DFT results

compound  space group  theory  result
Ti7O6N2  Fm-3m  r²SCAN  atomic volume 9.8 Å3/atom
Mo<sub>4</sub>W<sub>3</sub>C<sub>5</sub>  No. 187  r²SCAN  calculated bandgap energy 0.00 eV